First-principles data

At the DFT-r2SCAN level, tetragonal CrIr6Pd (space group P4/mmm, #123) (remark: doubtful) shows a net moment of 0.0 μB/atom.
According to TPSS, monoclinic MgCr5Te3Se5 (space group Cm, #8) has a net moment of 1.1 μB/atom.
At the DFT-HSE06 level, a (11-20)-oriented surface of rhombohedral InCrO2 (space group R-3m, #166) (slab thickness = 7.5 Å) shows a net moment of 0.8 μB/atom.
According to DFT-r2SCAN, the (001) surface of SrCuMnTe3 (space group P21/m) (9.0 Å film) has a net moment of 0.7 μB/atom.
At the DFT-r2SCAN level, a (11-20)-oriented surface of hexagonal Fe2Co (space group P-6m2, #187) (slab thickness = 6.1 Å) (remark: doubtful) shows a net moment of 2.6 μB/atom.
At the r2SCAN+rVV10 level, tetragonal Fe3Co2 (space group P4/mmm, #123) shows a net moment of 2.4 μB/atom.
At the DFT-r2SCAN level, a (100)-cut slab of Ti2Pd2Ag (≈15-Å-thick layer with the outermost Pd substituted by Ni, indices in the ordered crystal's lattice basis) shows a net moment of 0.3 μB/atom.
According to LDA (VWN), cubic Ca2RuAlO6 (space group Fm-3m, #225) (remark: not the ground state) has a net moment of 0.1 μB/atom.
At the DFT-PBEsol level, a (100)-oriented surface of tetragonal MnNbO4 (space group I-4m2, #119) (slab thickness = 7.8 Å) shows a net moment of 0.7 μB/atom.
According to DFT-HSE06, a (100)-oriented surface of tetragonal CoPt4Ni4 (space group I4/mmm, #139) (slab thickness = 11.9 Å) has a net moment of 0.9 μB/atom.
According to SCAN+rVV10, tetragonal Cs2IrCl4IBr (space group I4mm, #107) has a net moment of 0.1 μB/atom.
According to DFT-HSE06, monoclinic silver ferrite (AgFeO2) (space group C2/c, #15) (remark: doubtful: the run may have ended in a false, metastable or unconverged electronic or spin state) has a net moment of 0.2 μB/atom.
At the DFT-r2SCAN level, a (100)-oriented surface of tetragonal Co6Pd (space group I4/mmm, #139) (slab thickness = 6.3 Å) shows a net moment of 1.7 μB/atom.
According to HLE16, a (001)-oriented surface of cubic MgV4S8 (space group F-43m, #216) (slab thickness = 14.6 Å) has a net moment of 0.5 μB/atom.
According to DFT-PBEsol, a (001)-oriented surface of orthorhombic CoPd2Ni5 (space group Immm, #71) (slab thickness = 15.0 Å) has a net moment of 0.7 μB/atom.
At the DFT (LDA) level, a (001)-cut slab of NiPt (film thickness ~8 Å) shows a net moment of 0.5 μB/atom.